* HfSi2O6 (space group C2/c): DFT-HSE06 lattice contribution to the thermal conductivity at room temperature, maximum over all directions (Boltzmann transport, HSE06) 14.30 W m⁻¹ K⁻¹